trigonal Pr2O3 (0001)/anti-Ruddlesden–Popper Ca4Bi2O (001) junction by r2SCAN+rVV10 → work of separation (WoS) 1.04 J/m², closest atomic contact across the interface 2.19 Å, interface dipole -0.313 eV